formula; space group; system; functional; remark; result
Pb3CdSeTe3; #38; -; EV93; -; direction-averaged hole mass m_h (harmonic mean) 0.159 m_0
HfCoNi4; #216; neutral cobalt vacancy, supercell size: 24 atoms, reference: pure elements; DFT-PBEsol; -; formation energy E_f 1.30 eV
V2Pt3; #139; -; DFT-HSE06; doubtful: it includes the strain energy of another functional's geometry; formation energy -0.64 eV/atom
(110) BaZrWN4 surface; #11; 8.0 Å thin film; r2SCAN+SOC; doubtful: the cells may differ in a second way, such as a distortion that only some of them made, so their differences needn't come from the stated change; calculated smallest valence-to-conduction band gap at the same k-point 2.094 eV
Cu2MoTe4; #82; -; DFT-HSE06; -; "calculated maximum gap around the Fermi energy 0.800 eV; calculated E_LUMO − E_HOMO 0.800 eV"
ZrSn4S2Se8; Cm; -; optB88-vdW; doubtful: it includes the strain energy of another functional's geometry; formation energy -0.51 eV/atom
Sc2Ga3AlN6; #12; -; r2SCAN+SOC; -; average volume per atom 9.9 Å3/atom
Zr4NbPd3; -; (110)-cut slab, ≈7 Å thick, Pd → Ni substitution at the outermost Pd sites; HISS+SOC; -; DOS near E_F (about ±0.2 eV) 0.848 states/eV per atom
BaSrSnTiO6; F-43m; -; DFT-PBEsol; -; ε(0) 41.4
InAl2P2As; Imm2; -; PET-OMAD-S (machine-learned potential); -; average volume per atom 22.8 Å3/atom
BaMgAu2; #166; -; DFT-r2SCAN; -; average volume per atom 27.0 Å3/atom
(100) Zr5Cu2Al surface; #139; 4.3 Å thin film; DFT-HSE06; -; work function Φ 3.47 eV
Ga3BN4; #215; -; DFT-PBEsol; -; formation energy -0.61 eV/atom
CoNi5; #123; -; MS1; -; "DOS near E_F (about ±0.2 eV) 0.928 states/eV per atom; spin polarization near the Fermi level -66.95 %; largest on-site spin moment 1.861 Bohr magnetons"
rhombohedral CrCl3; #148; nanosheet, thickness 1 layer; DFT-r2SCAN; -; electron affinity χ 4.89 eV
Sc2CrIr5B2; #127; -; DFT-r2SCAN; -; "DOS near E_F (about ±0.4 eV) 0.343 states/eV per atom; spin polarization near the Fermi level 65.30 %; largest on-site spin moment 2.812 Bohr magnetons"